Calculated properties

Q: What does HSE06 give for an As atom (bonded to 2 Ga at 2.48 to 2.50 Å and 2 In at 2.62 to 2.63 Å; 9.7 Å into the In0.5Ga0.5As from the interface) in a stack of As-terminated In0.5Ga0.5As(001) capped with Al2O3 (remark: one small model of the interface; the alloy is an ordered stand-in)?
A: The intrinsic-atomic-orbital (IAO) charge of As (ground state) is -0.17 e.